Simulation summary

| Crystal | Symmetry | Case | Functional | Remark | Result |
|---|---|---|---|---|---|
| Pd6Cu6InSn2 | C2/m, no. 12 | - | PBEsol | - | volume 14.5 Å³ per atom |
| FePtCu (010) surface | Imm2, no. 44 | slab thickness = 9.1 Å | PBEsol | - | net magnetic moment 1.12 μB per atom |
| Co2Pt2Cu | Imm2 | (110) surface, 4.3 Å film | r2SCAN | - | work function 5.18 eV |
| IrRh3 | - | (111) film, about 11 Å thick, with Co for the outermost Ir | r2SCAN | doubtful | work function 4.97 eV |
| L12 FePt3 | Pm-3m, no. 221 | point defect Hf_Pt, site fraction 1/24 | r2SCAN | not the ground state; doubtful | net spin moment of the cell 36.06 μB |
| W3VS7Se | Pm | - | rSCAN | - | density of states within about 0.4 eV of the Fermi level 0.277 states/eV per atom |
| BaPd2Au4 | I4/mmm, no. 139 | point defect Au_Ba^{0}, simulation box of 28 atoms | r2SCAN | - | mean outward shift of the defect site's first shell of neighbours -0.049 Å; largest shift of a host atom 0.313 Å |
| BaPtBi | P-6m2 | Cs substituting for Ba, 1 in 8 | r²SCAN+SOC | - | density of states within about 0.4 eV of the Fermi level 0.581 states/eV per atom |